At the LAK on r2SCAN+rVV10 geometries level, HfS2:Nb (space group P-3m1) with Nb substituting 11.1% of Hf, [Nb_Hf] = 1.7×10²¹ cm⁻³ (neutral dopants periodically arranged in the layered bulk, cell fixed to the undoped r2SCAN+rVV10 one, spin-orbit interaction omitted) (remark: not checked against measurements; its carriers are neither clearly free nor bound) shows a band centre of the minority-spin Nb d states in the conduction band above the VBM of 1.90 eV, an E_min − E_VBM of the minority-spin Nb d level in the conduction band of 1.49 eV, a top of the minority-spin Nb d level in the conduction band above the valence band edge of 2.79 eV, an occupancy of the minority-spin Nb d level in the conduction band of 0.0 % and a share on Nb of the minority-spin Nb d level in the conduction band of 43 %.